PBE predicts that a (111)-oriented slab of La₂MnGa₆ (thickness ≈ 10 Å, indices referred to the ordered cell) has a magnetization M of 0.23 μB/atom.